Calculated properties

We ran DFT (PBEsol) on FeIrPt6 (space group I4/mmm) and found that its transverse wave speed cT in a polycrystalline solid is 2.313 km/s and its elastic Debye temperature θD is 316.4 K.
When Ga-site Sn (SnGa) (next to 1 Ga and 3 Te) in a sheet of Ga2TeS (1 in every 18 substituted) is calculated with DFT (r2SCAN) (remark: doubtful), the electron work function is 3.9 eV.
When the MgSn5 (10-10) surface (space group P-62m) (thickness t = 19.7 Å) is calculated with MACE-MPA-0 (machine-learned potential), the surface energy γ is 0.3 J/m2.
When the LiCdBO3 (110) surface (space group P-1) (thickness t = 8.8 Å) is calculated with DFT (r2SCAN), the VBM depth below vacuum is 5.5 eV.
When a neutral missing Nb atom (VNb) (site 2 of 3) in Nb5C2 (space group P-1) (calculated in a cell of 28 atoms) is calculated with HSE03, the electronic density of states near the Fermi level (within about 0.4 eV) is 0.534 states/eV per atom.
We ran r²SCAN+SOC on a neutral missing La atom (VLa) in LaIr3Pt2 (space group P6/mmm) (36-atom supercell, elemental reference states) (remark: doubtful: it includes the strain energy of another functional's geometry) and found that its E_form is 6.7 eV.
When the U2SbN2 (100) surface (space group I4/mmm) (thickness t = 5.7 Å) is calculated with DFT (PBEsol), the mean nearest-neighbor separation is 2.310 Å, the separation of the film's two opposite outermost atomic planes is 3.813 Å and the minimum nearest-neighbour distance is 2.145 Å.
We ran r²SCAN+SOC on Zr5C4N (space group Immm) (remark: doubtful: it includes the strain energy of another functional's geometry) and found that its formation enthalpy is -1.3 eV/atom.
We ran hybrid DFT (HSE06) on AuCuSn2 (space group P-3m1) and found that its theoretical energy band gap is 0.0 eV.
When a neutral missing Se atom (VSe) (site 5 of 5) in Hf2TaSSe5 (space group P3m1) (calculated in a cell of 36 atoms) is calculated with r²SCAN+D3(BJ), the electronic density of states near the Fermi level (within about 0.4 eV) is 0.358 states/eV per atom.
We ran hybrid DFT (HSE06) on Zn-site Ga (GaZn) (site 1 of 4) in BeZn4S5 (space group R3m) (1 in every 12 substituted) and found that its theoretical widest band gap in the vicinity of the Fermi level is 2.347 eV, its theoretical E_LUMO − E_HOMO is 0.415 eV, its M_tot per cell is 1 Bohr magnetons and its max. atomic spin moment ms is 0.261 Bohr magnetons.
When a neutral native Sb interstitial (Sb_i) in La3Sb2S (space group P-3m1) (24-atom supercell, elemental reference states) is calculated with PET-OMAD-S (machine-learned potential), the E_form is 1.2 eV.
When the (100) surface of V8Mo (space group I4/mmm) (17.9 Å film) is calculated with hybrid DFT (HSE06), the electronic density of states near the Fermi level (within about 0.2 eV) is 0.921 states/eV per atom.
We ran hybrid DFT (HSE06) on BaCuSeF (space group P4/nmm) and found that its average volume per atom is 21 Å³ per atom.
We ran hybrid DFT (HSE06) on the (010) surface of ZnWO4 (space group P21/c) (11.7 Å film) and found that its theoretical minimum direct band gap is 3.993 eV.
When YTiSi2O7 (space group C2) is calculated with DFT (r2SCAN), the max. atomic spin moment ms is 0.773 Bohr magnetons.
We ran hybrid DFT (HSE06) on In6Al3GaP10 (space group Pm) and found that its theoretical energy band gap is 1.9 eV.
When the Ge2Si7C (11-20) surface (space group R3m) (thickness t = 3.7 Å) is calculated with sX-LDA (remark: doubtful: this k-mesh is coarse for a metal), the E_vac − E_CBM is 4.7 eV.
When a neutral missing S atom (VS) (site 6 of 7) in MgZn7S7Te (space group P1) (32-atom supercell, elemental reference states) is calculated with DFT (LDA) (remark: doubtful: it includes the strain energy of another functional's geometry), the E_form is 4.2 eV.
When a neutral missing Te atom (VTe) (next to 3 Ga) in InGa2TeSe2 (space group P1) (36-atom supercell, elemental reference states) is calculated with DFT (LDA) (remark: doubtful: it includes the strain energy of another functional's geometry), the E_form is 2.2 eV.
We ran DFT (PBEsol) on the WTiO4 (100) surface (space group P21212) (thickness t = 9.3 Å) and found that its surface energy γ is 1.3 J/m2.
We ran hybrid DFT (HSE06) on In-site Tl (TlIn) (site 1 of 2) in In3GaAl2Sb6 (space group P2) (1 in every 6 substituted) (remark: doubtful: it includes the strain energy of another functional's geometry) and found that its energy of substitution is 0.7 eV.
When Si-site Ni (NiSi) in Sc3Si2 (space group P4/mbm) (1 in every 12 substituted) is calculated with r²SCAN+rVV10, the energy of substitution is 1.1 eV.
We ran DFT (PBEsol) on a neutral missing Fe atom (VFe) in cubic FeZrF6 (32-atom supercell, elemental reference states) and found that its E_form is 1.6 eV.
When ScOsGe (space group P-62m) is calculated with DFT (PBEsol), the electronic density of states near the Fermi level (within about 0.4 eV) is 0.293 states/eV per atom.
When a neutral missing Se atom (VSe) (site 1 of 2) in Pt2S2SeTe (space group P3m1) (calculated in a cell of 36 atoms) is calculated with r²SCAN+D3(BJ), the mean radial displacement of the defect's first coordination shell (positive outward) is -0.014 Å and the largest displacement of a host atom is 0.075 Å.
When a neutral Sb vacancy in La4SnSb2 (space group I-42d) (28-atom cell, from the pure elements) is calculated with r²SCAN+D3(BJ), the E_form is 4.3 eV.
We ran DFT (r2SCAN) on HfZrNb3MoN6 (space group Amm2) and found that its theoretical density is 9.241 g/cm3, its mean nearest-neighbor separation is 2.194 Å, its unit-cell parameter a is 5.581 Å, its length of lattice vector b is 3.009 Å, its c lattice constant is 15.59 Å and its mean bond length at the Hf site for 6-fold coordination is 2.266 Å.
We ran v2-sregTM on a thin film exposing the (100) face of Pt8Al (t_film ≈ 8 Å, surface ∥ parent {110}_cubic, outermost Pt → Ni) and found that its electron work function is 4.3 eV.
When the Ni4Au2Sn7 (001) surface (space group C2/m) (thickness t = 8.2 Å) is calculated with optPBE-vdW (remark: doubtful: it includes the strain energy of another functional's geometry), the surface energy γ is 0.9 J/m2.
When the MgZrNi2 (110) surface (space group Fm-3m) (thickness t = 4.4 Å) is calculated with DFT (r2SCAN), the mean nearest-neighbor separation is 2.491 Å, the separation of the film's two opposite outermost atomic planes is 2.662 Å and the minimum nearest-neighbour distance is 2.452 Å.
We ran DFT (LDA) on the (10-10) surface of LaNi2Ga (space group P63/mmc) (14.4 Å film) and found that its electron work function is 3.7 eV.